According to DFT (r2SCAN), Mg4Co2Pd5Sb4 in P-42m has a highest magnetic moment on any atom of 1.75 Bohr magnetons, a spontaneous magnetization of 0.00 T, an abs(P(E<sub>F</sub>)) of 0.00 % and an energetic preference for ferromagnetism over the lowest-lying alternative ordering of -6 meV per magnetic atom.